DFT results

We ran transition-state theory on optB88-vdW//r2SCAN+rVV10 on the reaction Ru(EtCp)2 → Ru(EtCp)* + EtCp* (Ru(EtCp)2 = bis(ethylcyclopentadienyl)ruthenium) at a full inhibitor layer of butylamine (bound by BuNH2 → C4H10N* + ½ H2; 6.1 per nm²), less one molecule per cell, on bare copper(111) (in-plane cell area 1.48 nm², pressure of the gas 10 Pa) (remark: not checked against measurements; from a constrained structure, not a true saddle; the inhibitors move aside, over an unknown barrier; with estimated vibrations) and found that its log10 of the rate constant from the adsorbed state in s⁻¹ at 250 °C is -47.1.
We ran transition-state theory on HSE06-D3(BJ)//r2SCAN+rVV10 on the reaction [C5H7O2]* + Ru(tmm)(CO)3 → [C5H7O2]Ru(tmm)(CO)2* + CO (Ru(tmm)(CO)3 = tricarbonyl(trimethylenemethane)ruthenium) at a full inhibitor layer of acetylacetone (enol) (bound by Hacac + OH* → C5H7O2* + H2O; 2.8 per nm²), less one molecule per cell, on wurtzite CoO(0001) with 5.7 bridging OH per nm² (a model of native cobalt oxide) (in-plane cell area 1.40 nm², pressure of the gas 10 Pa) (remark: not checked against measurements; a higher saddle may lie on the way; with estimated vibrations) and found that its log10 of the rate constant from the adsorbed state in s⁻¹ at 250 °C is -12.9.
We ran transition-state theory on rev-vdW-DF2//r2SCAN+rVV10 on the reaction [C4H7O2]* + MoO2Cl2 → Cl* + [C4H7O2]MoO2Cl* at a full inhibitor layer of butanoic acid (bound by nPrCOOH + OH* → C4H7O2* + H2O; 4.5 per nm²) on amorphous Al2O3 with 7.2 OH per nm² (1.11 nm² cell, gas at 10 Pa) (remark: not checked against measurements; an unconfirmed saddle; one patch of a glass that a learned potential made; the slab has a lower form; with estimated vibrations) and found that its log10 of the rate constant from the adsorbed state in s⁻¹ at 400 °C is 1.9.
When the reaction Ru(PhEt)(Et-chd) → RuC8H12(H)* + C8H10* (addition of the surface's N-H to its Et-chd ligand and its Ru, with what it took from the surface in brackets, in which further bonds part too; Ru(PhEt)(Et-chd) = (1-ethyl-1,4-cyclohexadiene)(ethylbenzene)ruthenium) on β-Si3N4(0001) surface terminated with 6.0 OH nm⁻² and 6.0 NH nm⁻² (in-plane cell area 1.50 nm², pressure of the gas 10 Pa) is calculated with transition-state theory on optB88-vdW//r2SCAN+rVV10 (remark: r2SCAN+rVV10 missed its lab check on sticking probabilities; a higher saddle may lie on the way; a lower path may exist; a spin crossing wasn't calculated; the slab has a lower form; with estimated vibrations), the log10 of the rate constant from the adsorbed state in s⁻¹ at 250 °C is -11.7.
We ran transition-state theory on optB88-vdW//r2SCAN+rVV10 on the reaction [C5H7O2]* + MoO2Cl2 → Cl* + [C5H7O2]MoO2Cl* at a full inhibitor layer of acetylacetone (enol) (bound by Hacac + OH* → C5H7O2* + H2O; 3.0 per nm²) on hydroxylated monoclinic ZrO2(-111), with 4.5 bridging OH per nm² (1.33 nm² cell, gas at 10 Pa) (remark: not checked against measurements; an unconfirmed saddle; with estimated vibrations) and found that its log10 of the rate constant from the adsorbed state in s⁻¹ at 400 °C is 5.6.
We ran transition-state theory on optB88-vdW//r2SCAN+rVV10 on the reaction O-H* + Ru(EtCp)(dmpd) → O-Ru(EtCp)* + Hdmpd (Ru(EtCp)(dmpd) = (2,4-dimethylpentadienyl)(ethylcyclopentadienyl)ruthenium) at a full inhibitor layer of butylphosphonic acid (bound by BuPO3H2 + OH* → PC4H10O3* + H2O; 3.4 per nm²), less one molecule per cell, on amorphous SiO2 with 4.1 OH per nm² (1.45 nm² cell, gas at 10 Pa) (remark: not checked against measurements; an unconfirmed saddle; one patch of a glass that a learned potential made; the slab has a lower form; with estimated vibrations) and found that its log10 of the rate constant from the adsorbed state in s⁻¹ at 250 °C is -0.9.
We ran transition-state theory on rev-vdW-DF2//r2SCAN+rVV10 on the reaction Ru(tmm)(CO)3 → C7H5O3Ru* + H* (by C-H scission; Ru(tmm)(CO)3 = tricarbonyl(trimethylenemethane)ruthenium) at a full inhibitor layer of thiophene (bound by thiophene → C4H4S*; 2.5 per nm²) on bare ruthenium(0001) (in-plane cell area 1.57 nm², pressure of the gas 10 Pa) (remark: not checked against measurements; with estimated vibrations) and found that its log10 of the rate constant from the adsorbed state in s⁻¹ at 250 °C is 2.3.
We ran transition-state theory on optB88-vdW//r2SCAN+rVV10 on the reaction [C4H12NSi]* + Ta(NMe2)5 → NMe2* + [C4H12NSi]Ta(NMe2)4* (Ta(NMe2)5 = pentakis(dimethylamido)tantalum) at a full inhibitor layer of bis(dimethylamino)dimethylsilane (bound by SiMe2(NMe2)2 → SiC4H12N* + C2H6N*; 1.3 per nm²) on bare tungsten(110) (in-plane cell area 1.48 nm², pressure of the gas 10 Pa) (remark: not checked against measurements; from a constrained structure, not a true saddle; with estimated vibrations) and found that its log10 of the rate constant from the adsorbed state in s⁻¹ at 250 °C is -33.1.
When the reaction Ru(PhEt)(Et-chd) → Ru(PhEt)* + Et-chd (Ru(PhEt)(Et-chd) = (1-ethyl-1,4-cyclohexadiene)(ethylbenzene)ruthenium) on non-crystalline HfO2 with 6.7 surface OH groups per square nanometer (in-plane cell area 1.19 nm², pressure of the gas 10 Pa) is calculated with transition-state theory on optB88-vdW//r2SCAN+rVV10 (remark: r2SCAN+rVV10 missed its lab check on sticking probabilities; a higher saddle may lie on the way; a lower path may exist; a structure isn't fully relaxed; crowded by its periodic images; one patch of a glass that a learned potential made; the saddle may be that of another motion; with estimated vibrations), the log10 of the rate constant from the adsorbed state in s⁻¹ at 250 °C is -11.8.
We ran transition-state theory on HSE06-D3(BJ)//r2SCAN+rVV10 on the reaction O-H* + Hf(NMe2)4 → O-Hf(NMe2)3* + HNMe2 (Hf(NMe2)4 = tetrakis(dimethylamido)hafnium) at a full inhibitor layer of aniline (bound by aniline + OH* → C6H6N* + H2O; 4.2 per nm²) on native copper oxide modeled as Cu2O(100) with 5.6 bridging OH nm⁻² (in-plane cell area 1.43 nm², pressure of the gas 10 Pa) (remark: not checked against measurements; from a constrained structure, not a true saddle; with estimated vibrations) and found that its log10 of the rate constant from the adsorbed state in s⁻¹ at 250 °C is -36.1.
When the reaction C2H5O* + H2 → EtOH + H* at a full inhibitor layer of ethanol (bound by EtOH → C2H5O* + ½ H2; 6.7 per nm²) on bare TiN(100) (1.78 nm² cell, gas at 10 Pa) is calculated with transition-state theory on rev-vdW-DF2//r2SCAN+rVV10 (remark: r2SCAN+rVV10 missed its lab check on layers' densities and losses; with estimated vibrations), the log10 of the rate constant from the adsorbed state in s⁻¹ at 250 °C is 8.5.
We ran transition-state theory on rev-vdW-DF2//r2SCAN+rVV10 on the reaction HfCp(NMe2)3 → Hf(C5H5)(NMe2)2* + NMe2* (HfCp(NMe2)3 = (cyclopentadienyl)tris(dimethylamido)hafnium) on bare molybdenum(110) (in-plane cell area 1.12 nm², pressure of the gas 10 Pa) (remark: this method missed its lab check on sticking probabilities; crowded by its periodic images; with estimated vibrations) and found that its log10 of the rate constant from the adsorbed state in s⁻¹ at 250 °C is 7.9.
We ran transition-state theory on rev-vdW-DF2//r2SCAN+rVV10 on the reaction HfCl4 → HfCl3* + Cl* at a full inhibitor layer of butanethiol (bound by BuSH → C4H9S* + H*; 4.4 per nm²), less one molecule per cell, on bare NiSi(010), in the setting Pnma, whose b is the shortest axis (1.13 nm² cell, gas at 10 Pa) (remark: not checked against measurements; a higher saddle may lie on the way; other bonds change too; the reference layer relaxed to a lower form; the slab has a lower form; with estimated vibrations) and found that its log10 of the rate constant from the adsorbed state in s⁻¹ at 250 °C is 4.3.
When the reaction MoO2Cl* + H2 → MoHOCl(OH)* on amorphous WO3 with 4.1 OH per nm² (a model of tungsten's native oxide), carrying the product of O-H* + MoO2Cl2 → O-MoO2Cl* + HCl (in-plane cell area 1.46 nm², pressure of the gas 10 Pa) is calculated with transition-state theory on rev-vdW-DF2//r2SCAN+rVV10 (remark: not checked against measurements; one patch of a glass that a learned potential made; the precursor's own reaction is doubtful; with estimated vibrations), the log10 of the rate constant from the adsorbed state in s⁻¹ at 250 °C is -7.2.
When the reaction Ru(tmm)(CO)2* + H2 → Ru(tmm)(CO)(H2)* + CO on AlN(0001), with NH2 on three in four of the top Al atoms and NH3 on the rest, carrying the product of Ru(tmm)(CO)3 → Ru(tmm)(CO)2* + CO (in-plane cell area 1.00 nm², pressure of the gas 10 Pa) is calculated with transition-state theory on rev-vdW-DF2//r2SCAN+rVV10 (remark: not checked against measurements; the adsorbed and transition states count from slightly different forms of the surface; the polar slab has an unscreened field; the precursor's own reaction is doubtful; the reference surface relaxed to a lower form; with estimated vibrations), the log10 of the rate constant from the adsorbed state in s⁻¹ at 250 °C is -9.4.
We ran transition-state theory on optB88-vdW//r2SCAN+rVV10 on the reaction HfCl4 → HfCl4* (between the inhibitors) at a full inhibitor layer of (dimethylamino)trimethylsilane (bound by SiMe3(NMe2) + H* → SiC3H9* + C2H7N; 3.4 per nm²), less one molecule per cell, on non-crystalline InGaZnO4 with 6.9 surface OH groups per square nanometer (in-plane cell area 1.16 nm², pressure of the gas 10 Pa) (remark: not checked against measurements; from a constrained structure, not a true saddle; one patch of a glass that a learned potential made; the slab has a lower form; the top may be a constrained point on the way into the layer; with estimated vibrations) and found that its log10 of the rate constant from the adsorbed state in s⁻¹ at 250 °C is 8.5.
We ran transition-state theory on HSE06-D3(BJ)//r2SCAN+rVV10 on the reaction SiH4 → SiH3* + H* (opening one of the surface's Si-Si bonds) on Si(100)-2×1:Cl, with a single Cl on every dimer atom (in-plane cell area 1.18 nm², pressure of the gas 10 Pa) (remark: r2SCAN+rVV10 missed its lab check on sticking probabilities; with estimated vibrations) and found that its log10 of the rate constant from the adsorbed state in s⁻¹ at 250 °C is -11.2.
We ran transition-state theory on HSE06-D3(BJ)//r2SCAN+rVV10 on the reaction Ge2H6 → GeH2(GeH3)* + H* on Ge(100)-(2×1), with one H on each dimer atom (1.28 nm² cell, gas at 10 Pa) (remark: r2SCAN+rVV10 missed its lab check on sticking probabilities; with estimated vibrations) and found that its log10 of the rate constant from the adsorbed state in s⁻¹ at 250 °C is -6.0.
We ran transition-state theory on rev-vdW-DF2//r2SCAN+rVV10 on the reaction [C6H6N]* + MoO2Cl2 → Cl* + [C6H6N]MoO2Cl at a full inhibitor layer of aniline (bound by aniline + OH* → C6H6N* + H2O; 2.7 per nm²) on amorphous MoO3 slab with a surface OH density of 4.1 per nm², modeling the native oxide on molybdenum (in-plane cell area 1.46 nm², pressure of the gas 10 Pa) (remark: not checked against measurements; an unconfirmed saddle; one patch of a glass that a learned potential made; with estimated vibrations) and found that its log10 of the rate constant from the adsorbed state in s⁻¹ at 400 °C is 4.2.
When the reaction O-[C4H12NSi]* + MoCl5 → O-MoCl4* + [C4H12NSi]Cl* at a full inhibitor layer of bis(dimethylamino)dimethylsilane (bound by SiMe2(NMe2)2 + H* → SiC4H12N* + C2H7N; 2.0 per nm²) on non-crystalline TiO2 with 4.1 surface OH groups per square nanometer (in-plane cell area 1.46 nm², pressure of the gas 10 Pa) is calculated with transition-state theory on optB88-vdW//r2SCAN+rVV10 (remark: not checked against measurements; one patch of a glass that a learned potential made; the adsorbed precursor is ionized, so this holds only at about one per cell; with estimated vibrations), the log10 of the rate constant from the adsorbed state in s⁻¹ at 400 °C is 5.1.